With RPBE on r²SCAN geometries, we obtain for Co on C's site in MoC in P-6m2 (rich limits set by the pure elements or spontaneous vacancies, ignoring other compounds) (remark: not checked against measurements) a solution energy (Mo-rich, Co from bulk Co) of 4.41 eV and a solution energy (C-rich, Co from bulk Co) of 4.78 eV.